DFT results

- CrTi$_{2}$HfC$_{2}$N$_{2}$ (Cm), ordering with Cm symmetry, 58% of pairs unlike: PET-OMat-S (machine-learned potential) energy relative to the Cm order with 29% unlike pairs 5.067 meV/atom